Simulation summary

V2AlC (R3m) was studied in DFT (r2SCAN), where its density of states within about 0.2 eV of the Fermi level equals 0.528 states/eV per atom, its mean Fermi velocity equals 3.337 10⁵ m/s and its energy relative to the P63/mmc structure equals 15.94 meV/atom. Mg3MnO4 (Pmmm) was studied in hybrid DFT (HSE06), where its computed band gap equals 3.90 eV. monoclinic Cd₅BeS₃Te₃ (Cm) ((001) biaxial strain, ε = -1.2%) was studied in r²SCANh, where its computed band gap equals 1.72 eV. Within DFT (PBEsol), Ga3AlBN5 (R3m) (remark: doubtful: the cell is unstable against strain in DFT) is found to have a shear modulus (Hill average) of 60.06 GPa, a Young's modulus (Hill average) of 164.4 GPa, an elastic constant C11 of 268.5 GPa, an elastic constant C12 of 226.0 GPa, an elastic constant C13 of 102.0 GPa and an elastic constant C33 of 486.2 GPa. Within DFT (r2SCAN), monoclinic Nb₂Se₃ (P2₁/m) (shear strain of +3% between the [001] and [010] directions) is found to have a density of states within about 0.2 eV of the Fermi level of 0.462 states/eV per atom, an energy relative to the unstrained cell of 2.679 meV/atom and a shear stress of 1.380 GPa. monoclinic HfSn₃O₈ (C2/m) was studied in DFT (r2SCAN), where its volume equals 12.2 Å³ per atom. tetragonal MoCo₂Ni (P4/mmm) was studied in PET-OMat-S (machine-learned potential), where its lowest optical phonon at the zone centre (negative if imaginary) equals 129.1 cm⁻¹. HfTaSTe3 (P3m1) was studied in HSE06+D3(BJ), where its computed band gap equals 0.00 eV.